[PBE] Nb4BPSe2 in P-3m1, on the lattice of Nb4BPS2: average nearest-neighbor distance = 2.417 Å, ⟨d_NN⟩ (Se site, 6-fold coordination) = 2.628 Å